Simulation summary

Calculations on BiSbTe2I2 (Pm) with HSE06+D3(BJ) yield a mixing energy relative to BiTeI and SbTeI in the P3m1 structure of -0.779 meV per atom.